Computed values

bond scission of adsorbed AlHBr2 that gives AlHBr* and Br* on molybdenum (110) by non-spin-polarized r2SCAN+rVV10//rev-vdW-DF2 (remark: the same calculation in rev-vdW-DF2 missed its lab check; these minima needn't be the lowest) → forward barrier from the local minimum just before the transition state 0.009 eV, reverse barrier from the local minimum just after the transition state 0.594 eV